First-principles data

* cleavage of the Si–Cl bond in the Si(SiH3)3–Cl cluster model of halogen-etched silicon by OH⁻ in aqueous solution, 1 M etchant, +6 explicit H2O, direct reaction, no adduct formed: ωB97M-V/SMD//B3LYP-D4 (remark: this method missed its lab check; no saddle was found, so a constrained structure stands in for it) electronic energy of the transition state relative to the separated reactants (Si-O forms, Si-Cl breaks and H transfer) -24.3 kJ/mol